Computed values

Compound & Space group & Case & measured & Functional & Remark & Result \\
\hline
Al2CuAg2(001) surface & Immm, orthorhombic & film thickness 20.4 Å & - & PET-MAD-S 1.6 (machine-learned potential) & - & surface energy 1.24 J/m2 \\
Ni4Mn & I4/mmm, tetragonal & - & - & MEAM (force field) & - & volume per atom 11.2 Å3/atom \\
ZnHgMg2O4 & Amm2, orthorhombic & - & - & r2SCAN meta-GGA & - & calculated direct gap Eg,dir 1.047 eV \\
Ga4Al2P5Sb & P1 & neutral P vacancy (site 4 of 5), 24-atom cell & - & DFT (PBEsol) & - & average outward displacement of the defect's nearest neighbors -0.103 angstrom; greatest distance moved by any host atom 0.608 angstrom \\
BN & Cmc21 & Si substituting for N, under +1.6% of biaxial strain in the (11-20) plane, 1 in 16 & - & TPSS & - & net spin magnetisation per cell 1 μ_B; largest local spin magnetic moment μ_spin 0.181 μ_B \\
SnSiO4 & Cmmm, orthorhombic & neutral Si vacancy defect (v_Si), 24-atom supercell, elemental reference states & - & SevenNet-0+D3(BJ) (machine-learned potential) & - & defect formation enthalpy ΔHf 13.50 eV \\
InAl(101) surface & P4/mmm, tetragonal & film thickness 5.1 Å & - & DFT-LDA & doubtful: it includes the strain energy of another functional's geometry & surface energy 0.65 J/m2 \\
CdBe3O4 & Pm, monoclinic & Ag-for-Cd substitution (Ag_Cd), substitution level 1/4 & - & DFT (PBEsol) & - & energy of substitution 2.08 eV \\
Sn2PbBaO6 & Pmm2, orthorhombic & - & - & DFT (PBE) & - & volume per atom 14.4 Å3/atom \\
Ti5Ge3 & P63/mcm, hexagonal & neutral Ti vacancy defect (v_Ti) (8-fold site), Ti-rich case, periodic cell with 32 atoms & - & PW91 & doubtful: it includes the strain energy of another functional's geometry & defect formation enthalpy ΔHf 1.95 eV \\
TaSiC2 & P3m1 & V substituting for Ta (site 1 of 3), 11.1% V & - & DFT (PBE) & - & a-axis lattice constant 3.204 angstrom; c lattice constant 16.49 angstrom; mean distance between the dopant and its 4 nearest neighbours 1.962 angstrom; ΔV_atom/V_atom -1.312 % \\
hexagonal Laves phase Mg2Ca & - & - & formation enthalpy = -40.2 kJ/mol (Laves phase, 298 K, Sn solution calorimetry) & PBE+D3(BJ) & doubtful: it includes the strain energy of another functional's geometry & formation energy per atom -0.11 eV per atom \\